Simulation summary

Task: estimate the DFT-PBE result for SiGeO4 [I-4m2].
Answer: bulk modulus B 200 GPa

Q: What does PET-OMat-S (machine-learned potential) give for FeRhAl2 [Fm-3m, cubic]?
A: The bulk modulus B is 188 GPa.